At the PET-OMAD-S (machine-learned potential) level, Mg2In3AlO8 (R-3m) shows a Voigt–Reuss–Hill shear modulus of 55.41 GPa, a Young's modulus E in the Hill approximation of 147.4 GPa, a C<sub>11</sub> of 229.9 GPa, a C<sub>12</sub> of 109.3 GPa, a C<sub>13</sub> of 103.0 GPa and a C<sub>33</sub> of 211.6 GPa.

At the GGA-PBEsol level, RbPS<sub>3</sub> (Immm) shows a Voigt–Reuss–Hill shear modulus of 5.19 GPa, a Young's modulus E in the Hill approximation of 13.37 GPa, a Poisson's ratio (Hill) of 0.287, an aggregate compressional wave velocity V<sub>P</sub> of 2.578 km s⁻¹ and a polycrystalline transverse sound velocity of 1.409 km s⁻¹.

At the GGA-PBEsol level, Zn<sub>2</sub>Ge<sub>3</sub>O<sub>8</sub> (C2/m) shows a Voigt–Reuss–Hill shear modulus of 45.02 GPa, a Young's modulus E in the Hill approximation of 123.5 GPa, a Poisson's ratio (Hill) of 0.372, an aggregate compressional wave velocity V<sub>P</sub> of 6.152 km s⁻¹, a polycrystalline transverse sound velocity of 2.775 km s⁻¹ and a θ<sub>D</sub>^el of 426.6 K.

At the SevenNet-0 (machine-learned potential) level, Ti<sub>3</sub>Mn<sub>2</sub>Pd (P4/mmm) shows a Voigt–Reuss–Hill shear modulus of 67.89 GPa, a Young's modulus E in the Hill approximation of 180.9 GPa, a C<sub>11</sub> of 289.6 GPa, a C<sub>12</sub> of 168.6 GPa, a C<sub>13</sub> of 137.6 GPa and a C<sub>33</sub> of 198.4 GPa.